With transition-state theory on rev-vdW-DF2 with r²SCAN+rVV10's prefactor, we obtain for Ge₁ on the siloxane-bridged α-quartz SiO2(0001) surface (remark: the same calculation in r2SCAN+rVV10 missed its lab check on barriers; the prefactor is assumed, and may be tenfold off) a rate per path of hopping in the second easiest direction (25 °C) of 4.4e+09 s⁻¹, a rate per path of hopping in the second easiest direction (100 °C) of 1.6e+10 s⁻¹ and a rate per path of hopping in the second easiest direction (250 °C) of 6.9e+10 s⁻¹.

With ωB97X-D3(BJ), we obtain for the gas-phase proton-transfer reaction Ga(C2H5)2(OH) + H2O → Ga(C2H5)(OH)2 + C2H6 an activation entropy at 298 K and 1 bar (from separated reactants, singlet path) of -153.8 J/(mol K) and a zero-point contribution to the activation enthalpy (from separated reactants, singlet path) of -1.4 kJ/mol.

Calculations on an O atom (bonded to 2 Ga and 1 Zn; 2.80 Å from the defect) at an O vacancy holding two H (charge +2; as one H on metal and a hydroxyl; the missing O was bonded to 2 Ga and 1 Zn; nearest metals Ga at 1.8 Å, Ga at 1.9 Å, Zn at 3.2 Å, Ga at 3.4 Å and Ga at 3.5 Å) in non-crystalline Ga-Zn oxide of metal composition Ga:Zn = 2:1 with r2SCAN meta-GGA (remark: not checked against measurements; a learned potential made the glass; without the cell's charged background, about 0.2 eV higher per unit of positive charge; with the core hole its sign may differ) yield an initial-state O 1s binding-energy shift (relative to its element's mean in the defect-free film) of -0.09 eV and an initial-state O 1s binding-energy shift (relative to the same atom without the defect) of 0.29 eV.

With r²SCAN ΔSCF, we obtain for the nearest metal to an H on metal at an O vacancy holding two H (charge 0) in amorphous In-Ga-Zn oxide (In:Ga:Zn = 1:3:2) (remark: not checked against measurements; a learned potential made the glass; some sites aren't minima in HSE06; some sites include a lasting rearrangement of the glass) a core-level Ga 2p binding-energy shift (relative to its element's mean in the defect-free film, mean over 10 sites where that is Ga) of 0.06 eV, a core-level Ga 2p binding-energy shift (relative to its element's mean in the defect-free film, lowest of 10 sites where that is Ga) of -0.38 eV, a core-level Ga 2p binding-energy shift (relative to its element's mean in the defect-free film, highest of 10 sites where that is Ga) of 0.54 eV and a scatter (1σ) of the core-level Ga 2p binding-energy shift (over 10 sites where that is Ga) of 0.29 eV.